Compound & Symmetry & Case & Theory & Remark & Result \\
\hline
AlCo & P-6m2 & Fe substituting for Co, 1 in 18 & PBEsol & - & electronic density of states near the Fermi level (within about 0.4 eV) 0.765 states/eV per atom; spin polarization near E_F -16.19 %; highest spin moment of any atom 1.122 μ_B \\
Pt2CuAl6 & P-3m1 & - & LAK & - & electronic density of states near the Fermi level (within about 0.4 eV) 0.317 states/eV per atom \\
Ti4Ru2C3N3 & Pm & - & PBEsol & doubtful & electronic density of states near the Fermi level (within about 0.4 eV) 0.357 states/eV per atom \\
Li2InGa2As & P3m1 & - & revPBE & - & electronic density of states near the Fermi level (within about 0.4 eV) 0.255 states/eV per atom \\
Ru3Ir5 & Amm2 & - & WC & - & electronic density of states near the Fermi level (within about 0.4 eV) 1.029 states/eV per atom \\
BaPt5 & P6/mmm & - & PBE & - & electronic density of states near the Fermi level (within about 0.4 eV) 0.753 states/eV per atom \\
η-Hf3N2 & R-3m & Zr incorporated on the Hf sublattice (ZrHf) (3-fold site), site fraction 1/21 & r²SCAN & - & electronic density of states near the Fermi level (within about 0.4 eV) 0.305 states/eV per atom \\
Hf2TiZr3N4 & Cm & - & PBEsol & - & electronic density of states near the Fermi level (within about 0.4 eV) 0.563 states/eV per atom; enthalpy of mixing ΔH_mix from the Cm end members Hf3Zr3N4 and Ti3Zr3N4 -11.47 meV/atom \\
Ti6AlTlN2 & Fm-3m & - & PBE & doubtful & electronic density of states near the Fermi level (within about 0.4 eV) 1.041 states/eV per atom \\
Ag3Al4 & I4/mmm & Au incorporated on the Ag sublattice (AuAg) (next to 12 Ag), site fraction 1/15 & r²SCAN & - & electronic density of states near the Fermi level (within about 0.4 eV) 0.286 states/eV per atom \\
RuPd2NiSi8 & Cm & - & WC & - & electronic density of states near the Fermi level (within about 0.4 eV) 0.243 states/eV per atom \\
Ir3Ge7-type molybdenum antimonide & - & - & LDA & doubtful & electronic density of states near the Fermi level (within about 0.4 eV) 0.713 states/eV per atom \\
ZrSnS2Te2 & - & free-standing 2D crystal & r²SCAN & - & electronic density of states near the Fermi level (within about 0.4 eV) 0.257 states/eV per atom \\
FePd3Cu3Al & P-4m2 & Ga incorporated on the Cu sublattice (GaCu) (next to 4 Al, 4 Cu and 4 Pd), doped with 16.7% gallium & WC & - & electronic density of states near the Fermi level (within about 0.4 eV) 0.612 states/eV per atom; spin polarization near E_F -52.77 %; net spin magnetisation per cell 7.03 μ_B; highest spin moment of any atom 3.217 μ_B \\
Mg3Pt2Al & Fd-3m & - & PBEsol & - & electronic density of states near the Fermi level (within about 0.4 eV) 0.372 states/eV per atom \\
C54 titanium disilicide & Fddd & - & r²SCAN & - & electronic density of states near the Fermi level (within about 0.4 eV) 0.340 states/eV per atom \\